{"compound": "Si(111), with one H on each top Si atom", "system": "reaction Si-H* + HfCl4 → Si-HfCl3* + HCl (ligand exchange on a hydrogen-ended surface), 1.15 nm² cell", "method": "rev-vdW-DF2//r2SCAN+rVV10", "remark": "not checked against measurements", "activation barrier relative to the adsorbed state [eV]": 2.00, "transition state energy with respect to the isolated reactants [eV]": 1.65, "Ea,rev (from adsorbed products) [eV]": 0.34, "max(Ej − Ei) over all states i and later states j of the reaction path, including the desorbed state [eV]": 2.00}
{"compound": "a-SiO2 with Si-CH3 species at an areal density of 4.1 nm⁻²", "system": "etch step (*O)2Si(CH3)2 + HF(g) + H2O(g) → (*O)2SiF(CH3) + CH4(g) + H2O(g) (HF replacing CH3, with H2O as the proton's relay), fourfold-coordinated Si, initially 1.64/1.65 Å from its O neighbors and 1.84/1.85 Å from its C neighbors, 1.85 Å bond dissociates, 1.45 nm² simulation cell", "method": "HSE06-D3(BJ)//r2SCAN+rVV10", "remark": "r2SCAN+rVV10 missed its lab check on barriers; may include the release of crowding strain; one patch of a glass that a learned potential made; one site of one small amorphous model", "activation barrier relative to the adsorbed reactants [eV]": 2.20, "barrier height relative to the separated reactants [eV]": 1.25, "Ea,rev (from adsorbed products) [eV]": 3.24}